Calculated properties

Cd2Zn3S4Se in R3m, No. 160; DFT (PBEsol) (remark: without LO-TO splitting); ω_max(Γ) 335 cm⁻¹